KLu$_{2}$NbO$_{6}$ (space group R3) by LDA (remark: doubtful: it includes the strain energy of another functional's geometry) → ΔH$_{f}$ -3.30 eV per atom